Computed values

According to r2SCAN+rVV10, an α-In2Se3-type single layer of AlGaSe2Te whose five atomic planes run Se, Al, Te, Ga, Se from the bottom up (relaxed from a polar starting structure with the fourfold-coordinated metal at the bottom and the sixfold-coordinated one on top) (remark: the polar form is unstable; another form is lower than the polar one) has a lattice constant of 3.856 Å. According to r2SCAN+rVV10, a C atom (bonded to 3 H and B, and to Hf of the surface) of intact adsorbed BMe3 on (-111)-oriented monoclinic HfO2 after surface hydroxylation (2.3 × 10¹⁴ terminal and 2.3 × 10¹⁴ bridging OH groups/cm²) (adsorbate coverage of 0.76 per nm²) has a d_min(C–H) of 1.09 Å, a longest C–H bond of 1.11 Å, a C-B bond distance of 1.62 Å, a d(C–Hf_surf) of 2.90 Å and a perpendicular height above the outermost heavy atom of the adsorbate-free substrate of 0.9 Å. According to r2SCAN ΔSCF on r2SCAN+rVV10 geometries, an O atom (in C3MnO3; bonded to C; one of 3 alike) of the adsorbed product of the step O-H* + Mn(MeCp)(CO)3 → O-Mn(CO)3* + MeCpH on silanol-terminated SiO2 (α-cristobalite, (101) face) with 4.9 single ≡Si–OH sites per nm² (adsorbate coverage of 0.61 per nm²) (remark: its lab check passed, but had no case like this; the product may have lower forms) has an O 1s binding energy (referenced to the vacuum level of the adsorbate-free surface, calibrated to one measured line) of 539.02 eV, an O 1s core-level shift with respect to the substrate line of 1.05 eV, an O 1s initial-state shift vs. the substrate line of 1.55 eV and an O 1s final-state shift vs. the substrate line of -0.50 eV. According to r2SCAN, the Sc-Cl pair (Sc_Zr–Cl_O) in m-ZrO2 (minimum-energy configuration at every charge state) (remark: the supercell may bias an open shell's anisotropy; unreliable, as a carrier is only weakly bound; not checked against measurements) has an algebraically smallest eigenvalue of Pij, the elastic dipole tensor, in the -1 charge state with EF at the valence-band edge (positive if the crystal expands) of 1.5 eV, a middle eigenvalue of the elastic dipole tensor, charge state -1, EF at the valence band maximum (positive for lattice expansion) of 8.5 eV and a maximum eigenvalue of the elastic dipole tensor Pij for q = -1 and EF = E_VBM (positive = expansive) of 18.1 eV. According to HSE06-D3(BJ)//r2SCAN+rVV10, the etch step (*Cl)2(*O)TiCl2 → the surface without it + TiCl4(g) (TiCl4 leaving; once the site has reacted with 4 HCl) on bare anatase TiO2(001) surface (in-plane supercell area: 1.28 nm2) (remark: not checked against measurements; other bonds change too; the surface is metastable, as it has a lower form) has a net reaction energy after product desorption of 2.31 eV and an energy to desorb the gaseous product of 1.21 eV. According to r2SCAN+rVV10, the reaction Si-H + NH3 → Si-NH2 + H2 of one molecule with one Si-H bond in Si52N56H16 model of Si-rich a-SiN:H with 13% hydrogen content (at one 1.48 Å bond picked as typical, with the attacked Si bonded to H at 1.48, N at 1.75, N at 1.76 and Si at 2.25 Å, and the leaving H to 1 Si, at the transition state) (remark: the glass is a bond-switching model) has a Bader atomic charge Q of the attacked silicon centre of 1.86 e, a Bader charge q(H) of the leaving atom of -0.45 e, a Bader charge on the N atom of the molecule of -1.53 e and a Bader charge q(H) of the transferred atom of 0.35 e. According to r2SCAN+rVV10, the reaction Ti(NMe2)4 → Ti(NMe2)3* + NMe2* (dissociative adsorption) on uncovered Cu(100) surface (1.01 nm² simulation cell) (remark: crowded by its periodic images) has a zero-point correction to Ea from the adsorbed state of -0.03 eV and a ZPE correction to the transition state energy, referenced to the separated reactants of -0.03 eV. At the LAK on r2SCAN geometries level, an O atom (bonded to 3 In; 2.53 Å from the defect) at an O vacancy holding two H (charge 0; as two H on metals; the missing O was bonded to 2 In and 2 Ga; nearest metals Ga at 1.8 Å, In at 2.3 Å, Ga at 2.5 Å, In at 2.6 Å and Ga at 3.5 Å) in amorphous indium-gallium oxide (3:1 In:Ga) (remark: such values missed their lab check; a learned potential made the glass) shows a C_Q(¹⁷O) of 4.49 MHz. At the r2SCAN+rVV10 level, perovskite SrZrO3 with 1 Mg and 2 Ta both substituting for Zr per 8 formula units (lowest-energy configuration in the search, zero-stress geometry, symmetry P-1) (remark: not checked against measurements) shows an average Sr–ligand bond length of 2.696 Å, a minimum bond length around Sr of 2.475 Å, an effective co-ordination number of strontium of 8.6, a greatest distance of any Sr atom from its ideal site of 0.26 Å, an average Mg–ligand bond length of 2.093 Å and a minimum bond length around Mg of 2.036 Å. According to PBEsol on HSE06 geometries, the N-La pair (N_O–La_Zr) in HfZrO4 in Pc (polar orthorhombic phase, Hf and Zr in alternate (001) planes, charge +1, spin 1/2, on the O site with 2 Hf and 2 Zr at a mean 2.19 Å, about C1 symmetry, nucleus: La with 7 O at 2.26 to 2.73 Å and 1 N at 2.67 Å, part of the defect, 2.67 Å from the atom with the most spin) (remark: the isotropic part lacks core polarization) has an isotropic hyperfine constant a_iso of ¹³⁹La of -6.29 MHz and a lanthanum-139 axial hyperfine parameter b (with A∥ = a + 2b) of -2.28 MHz. At the G0W0@ωB97X-D3(BJ)//ωB97X-D3(BJ) level, gaseous GaMe2(vinyl) (name: dimethyl(vinyl)gallium) (remark: not checked against measurements) shows an ionisation energy of occupied level 8, counted from the highest, degenerate levels grouped of 18.6 eV, an ionisation energy of occupied level 9, counted from the highest, degenerate levels grouped of 21.8 eV, an ionisation energy of occupied level 10, counted from the highest, degenerate levels grouped of 23.9 eV, an ionisation energy of occupied level 11, counted from the highest, degenerate levels grouped of 25.4 eV and an ionisation energy of occupied level 12, counted from the highest, degenerate levels grouped of 25.5 eV. According to optB86b-vdW on r2SCAN geometries, Ag migration by the interstitial mechanism in HfB2 in P6/mmm (remark: not checked against measurements; may not be converged with the cell's size; a lower path may be missing) has a solution energy at the highest saddle point, relative to bulk Ag of 14.36 eV. According to DD-r2SCAN, Ca on Sn's site in rutile SnO2 in P42/mnm (in its lowest form at each charge) (remark: not checked against measurements) has an Ω_rel for q = -1 with EF at the valence-band maximum of 12.3 Å³ and an Ω_rel for q = -1 with EF at the conduction-band minimum of 3.7 Å³. At the HSE06-D3(BJ)//r2SCAN+rVV10 level, the etch step SOCl2(g) → Cl (on 2 Zn) + SOCl (on 1 O and 1 Zn), with the surface's Zn-O formed, and Zn-O parted (SOCl2 breaking its S-Cl bond) on ZnO(10-10) (wurtzite, P6_3mc, clean surface) (lateral cell size: 1.34 nm²) (remark: not checked against measurements) shows a reactant adsorption energy (negative if bound) of -0.77 eV. At the PBEsol level, the band of the wag of CH2 bonded to C and N (mixed with the umbrella of CH3 bonded to C; one mode per cell) at the reacting site after the step Ge-H* + Hf(NEtMe)4 → Ge-NEtMe* + HfH(NEtMe)3 on Ge(100)-(2×1), with one H on each dimer atom (1.3 nm² cell) (remark: not checked against measurements; the product may have lower forms) shows an infrared intensity per cell for polarization perpendicular to the surface of 0.9 km/mol. At the B2GP-PLYP-D3(BJ)//ωB97X-D3(BJ) level, the gas-phase dissociative ionization e⁻ + AlCl(NMe2)2 → AlCl(NMe2) + NMe2⁺ (rearranged) + 2 e⁻ (remark: not checked against measurements) shows a minimum energy thermochemically required for the reaction at 0 K of 9.62 eV.